crystal & method & remark & D_0 [eV] \\
\hline
gas-phase dissociation Sr(allyl)2 → Sr(allyl) + allyl & B2GP-PLYP-D3(BJ)//ωB97X-D3(BJ) & not checked against measurements & 2.43 \\
BH₂ + OH dissociation channel of the isolated BH₂(OH) molecule & B2GP-PLYP-D3(BJ)//ωB97X-D3(BJ) & not checked against measurements & 6.41 \\